Calculated properties

With rev-vdW-DF2, we obtain for the loss of one H atom from adsorbed HCHO to the Ru(0001) surface, leaving HCO* and H*, at a CH₂CHCHCH₂ precoverage of 2.0 per nm² (1.02 nm² cell) (remark: this method missed its lab check on clean surfaces' barriers) an Ea from the adsorbed reactant of 0.22 eV and a ΔEa,app (covered − clean), with gas-phase reference states of -0.01 eV.
Calculations on the reaction Ir(EtCp)(chd)* → Ir(cyclo[CH2CHCHCHCHCH])(EtCp)* + H* on Ir(111) precovered with 1.2 (EtCp) per nm² (1.61 nm² cell, chd: 1,3-cyclohexadiene) with rev-vdW-DF2 (remark: this method missed its lab check on clean surfaces' barriers) yield an Ea from the adsorbed reactant of 0.68 eV and a ΔEa,app (covered − clean), with gas-phase reference states of 0.45 eV.
Calculations on the reaction AlCpI* → Al(Cp)* + I* on Al-terminated Ni2Al3(10-11) with rev-vdW-DF2 (remark: this method missed its lab check) yield an Ea from the adsorbed reactant of 0.11 eV.
With RPBE//rev-vdW-DF2, we obtain for the reaction Mo(N(CH3)2)4* → Mo(N(CH3)2)3* + N(CH3)2* on Mo(321) precovered with 3.0 N(CH3)2 per nm² (1.67 nm² cell) (remark: the reactant is unbound in this method, so this means little) an Ea from the adsorbed reactant of 0.30 eV.
With RPBE//rev-vdW-DF2, we obtain for the reaction Rh(C2H4)2(Cp)* → Rh(C2H4)2* + (Cp)* on Rh(211) precovered with 7.9 NH per nm² (1.78 nm² cell) (remark: the reactant is unbound in this method, so this means little) an Ea from the adsorbed reactant of 2.94 eV.
With optB88-vdW//rev-vdW-DF2, we obtain for the reaction Co(acac)2* → Co(CH3C(O)CHC(CH2)O)(acac)* + H* on Co/Si-terminated CoSi(100) precovered with 3.8 I per nm² (1.56 nm² cell, acac: acetylacetonate) (remark: the same calculation in rev-vdW-DF2 missed its lab check on clean surfaces' barriers; a pose with a barely broken bond is lower; an adsorbed state may be short-lived; the barrier may be too high, as the path starts above the reactants' lowest state; the search may have missed a lower arrangement of the layer) an Ea from the adsorbed reactant of 1.42 eV.
Calculations on the reaction CH2CH(CH2)N* → CH2CHCH2* + N* on Al-terminated NiAl(100) with r2SCAN+rVV10//rev-vdW-DF2 (remark: the same calculation in rev-vdW-DF2 missed its lab check) yield an Ea from the adsorbed reactant of 1.12 eV.
Calculations on MoO(OH)Cl₂* dissociating to MoOCl₂* + OH* on Mo/Si-terminated tetragonal MoSi₂ (110) with r2SCAN+rVV10//rev-vdW-DF2 (remark: the same calculation in rev-vdW-DF2 missed its lab check) yield an Ea from the adsorbed reactant of 0.69 eV.